| Formula | Symmetry | System | Theory | Result |
|---|---|---|---|---|
| antimony(III) phosphate | P2₁/m | - | hybrid DFT (HSE06) | mean atomic volume 15 Å^3/atom |
| monoclinic Cu2GeS3 | Cc | interstitial H | the study of a defect (r²SCAN+rVV10, against HSE06's band edges) | ΔEf of the defect at midgap under optimal growth conditions for its formation 1.71 eV |
| AuHf₁₅O₃₂ | P1 | - | DFT (r2SCAN) | crystallographic density Dx 10.07 g/cm³; E_coh per atom 7.48 eV atom⁻¹ |
| ordered ScHf₀.₅Ti₀.₅Ir₂ | P4/mmm | - | DFT (r2SCAN) | net spin moment 0.0 μB per atom |
| Y₄Cu₃₃ | P-3m1 | - | DFT (r2SCAN) | formation energy -0.1 eV atom⁻¹ |
| Ba₃Ca₄H₁₂Cl₂ | P-6 | - | DFT (r2SCAN) | formation energy -0.9 eV atom⁻¹ |
| Zn₈B₁₂O₂₅ | Amm2 | - | hybrid DFT (HSE06) | computed VBM–CBM gap 5.0 eV |
| Zn₁₉S₁₈ | P-4m2 | - | DFT (r2SCAN) | crystallographic density Dx 4.09 g/cm³; energy above the lowest-energy combination of other phases 29 meV/atom; E_coh per atom 3.12 eV atom⁻¹ |